## intermetallic Ho$_{2}$Pd$_{2}$In(110) slab (P4/mbm), outermost layer a half-occupied layer of In, subsurface Ho
DFT (r2SCAN) results
E$_{vac}$ − E$_{F}$: 3.88 eV

## Bi$_{3}$In$_{5}$S$_{12}$ (bismuth indium sulfide) (C2/m), Sn$_{Bi}$, 4i site at (0.45, 0, 0.29), under the growth conditions most favorable for the defect
r²SCAN with HSE06 band edges results
formation energy at the VBM for charge state +1: -0.30 eV
formation energy at the VBM for charge state 0: 0.69 eV
formation energy at the VBM for charge state -1: 1.42 eV

## ordered In$_{0.75}$Al$_{0.25}$N(010) slab (Cm), outermost layer In$_{3}$AlN$_{4}$, subsurface In$_{3}$AlN$_{4}$
DFT (r2SCAN) results
γ$_{surf}$: 1.54 J/m^2

## AgAuC$_{4}$S$_{4}$O$_{12}$F$_{12}$ (C2/c)
r²SCAN+rVV10 results
monolayer electron affinity: 5.82 eV
single-layer thickness (outermost atoms, center to center): 9.00 Å
interlayer distance in the bulk crystal: 10.60 Å
shortest interatomic distance between layers: 2.81 Å

## Sr$_{3}$AlSb$_{3}$ (strontium aluminum antimonide) (Cmce), Al$_{i}$
hybrid DFT (HSE06) results
(3+/2+) thermodynamic transition level above the valence band edge: 0.41 eV
(3+/2+) thermodynamic transition level below the conduction band edge: 0.62 eV
(2+/+) thermodynamic transition level above the valence band edge: 0.51 eV
(2+/+) thermodynamic transition level below the conduction band edge: 0.51 eV
(+/0) thermodynamic transition level above the valence band edge: 1.00 eV
(+/0) thermodynamic transition level below the conduction band edge: 0.03 eV

## Cu2HgSiTe2S2 (C2), Cu vacancy, in the growth that favours it most
r²SCAN with HSE06 band edges results
formation energy ΔE$_{f}$ with the Fermi level at the center of the bandgap: 0.19 eV

## sillenite bismuth silicon oxide, Pb$_{Bi}$
r²SCAN with HSE06 band edges results
remark: further charges may be stable
zero-phonon line for electron capture in charge state 0: 2.79 eV
Franck–Condon shift for electron capture at charge 0: 0.79 eV
mean phonon energy ħω for electron capture at q = 0: 48 meV
classical electron capture barrier for charge state 0: 1.26 eV
peak emission energy E$_{em}$ for electron capture at charge 0 (if radiative): 1.99 eV
spectral width of the emission at T = 300 K (e⁻ capture, initial q = 0): 0.54 eV

## marcasite-type ruthenium diphosphide, As$_{P}$, defect formation energy minimized over growth conditions
r²SCAN with HSE06 band edges results
formation energy ΔE$_{f}$ with the Fermi level at the center of the bandgap: 0.10 eV

## BaSi4O9 (P321), K on Ba's site
r²SCAN with HSE06 band edges results
remark: further charges may be stable
number of unpaired electrons in the 0 charge state: 1
number of unpaired electrons in the -1 charge state: 0.00

## NaLa$_{2}$IrO$_{6}$ (sodium lanthanum iridium oxide) (P2$_{1}$/c), (11$\bar{3}$) slab, outermost layer O, subsurface 2 O
DFT (r2SCAN) results
shift of the outer O atoms toward the vacuum, relative to the slab midplane: -0.16 Å

## ordered Mg$_{0.2}$Hg$_{0.8}$S(001) slab (I$\bar{4}$m2), outermost layer a half-occupied layer of Hg, subsurface S and Mg, from the bulk band edges
r²SCAN+rVV10 results
electron affinity χ: 5.41 eV

## alpha-zinc metaphosphate, Cl$_{O}$, at (0.15, 0.26, 0.19), Wyckoff 8f, defect E$_{form}$ minimized over allowed chemical potentials
r²SCAN with HSE06 band edges results
formation energy ΔE$_{f}$ with the Fermi level at the center of the bandgap: 1.63 eV

## zinc blende cadmium telluride, In$_{Cd}$-V$_{Cd}$ complex
hybrid DFT (HSE06) results
total magnetic moment in charge state +1: 0 Bohr magnetons
total magnetic moment in charge state -1: 0 Bohr magnetons

## MgSb$_{2}$O$_{4}$ (P4$_{2}$/mbc), Mg$_{Sb}$
r²SCAN with HSE06 band edges results
remark: further charges may be stable
number of unpaired electrons in the 0 charge state: 1
number of unpaired electrons in the -1 charge state: 0.00

## strontium trisulfide(011) slab (Aea2), outermost layer Sr, subsurface 2 S, from the bulk band edges
hybrid DFT (HSE06) results
electron affinity χ: 2.67 eV

## 15R-SiC (R3m), C vacancy, site 3a at 0 0 0.32
r²SCAN with HSE06 band edges results
(2+/+) thermodynamic transition level below the conduction band edge: 1.19 eV
(+/0) thermodynamic transition level above the valence band edge: 1.90 eV
(+/0) thermodynamic transition level below the conduction band edge: 0.95 eV
(0/-) thermodynamic transition level above the valence band edge: 2.85 eV
(0/-) thermodynamic transition level below the conduction band edge: 0.00 eV

## L21 Pd$_{2}$TiIn, neutral V$_{Pd}$, palladium-rich environment
DFT (r2SCAN) results
formation enthalpy: 1.43 eV

## bixbyite indium oxide (Ia$\bar{3}$), Zn$_{In}$
DFT (r2SCAN) results
(0/-) thermodynamic transition level above the valence band edge: 0.52 eV

## Mg$_{2}$CdZnS$_{4}$ (magnesium cadmium zinc sulfide) (I$\bar{4}$2m), neutral V$_{Zn}$, zinc-rich environment
DFT (r2SCAN) results
ΔM$_{tot}$: 0.0 Bohr magnetons

## LiNbO3-type ZnSnO3 (R3c), (0001) surface, ending in half a plane of Sn over Zn, from the bulk band edges
hybrid DFT (HSE06) results
E$_{vac}$ − E$_{VBM}$: 7.41 eV

## YAgSe$_{2}$ (yttrium silver selenide) (P2$_{1}$2$_{1}$2$_{1}$), V$_{Y}$
r²SCAN with HSE06 band edges results
number of unpaired electrons in the +1 charge state: 0.00
number of unpaired electrons in the -2 charge state: 1
number of unpaired electrons in the -3 charge state: 0.00

## SrO2 (C2/c), (10-1) surface, ending in O over Sr, from the bulk band edges
hybrid DFT (HSE06) results
electron affinity χ: 0.56 eV

## MnSn$_{5}$Se$_{6}$ (manganese tin selenide) (C2/m), (10$\bar{1}$) slab, outermost layer Se, subsurface MnSn$_{5}$Se$_{4}$
r²SCAN+rVV10 results
γ$_{surf}$: 0.31 J/m^2

## ordered Cd$_{0.75}$Zn$_{0.25}$O (Pmn2$_{1}$), Cd$_{i}$
hybrid DFT (HSE06) results
remark: further charges may be stable
(2+/+) thermodynamic transition level above the valence band edge: 1.26 eV
(2+/+) thermodynamic transition level below the conduction band edge: 0.05 eV
(+/0) thermodynamic transition level above the valence band edge: 1.29 eV
(+/0) thermodynamic transition level below the conduction band edge: 0.01 eV